Measurements on MgO (periclase, Fm-3m) find a density of 3581 kg/m³ (X-ray density). Measurements on MgO (rock-salt, Fm-3m) find a band gap of 7.8 eV (approximate). HSE06 predicts that hexagonal magnesium monoxide (MgO) [P6_3/mmc, No. 194] has a computed direct gap Eg^dir of 5.69 eV, a theoretical density of 3.55 g/cm3 and a decomposition energy ΔEd (compound minus competing phases) of 130 meV/atom. HSE06 gives Bi3SbS6 [Pmc21] a computed direct gap Eg^dir of 1.87 eV.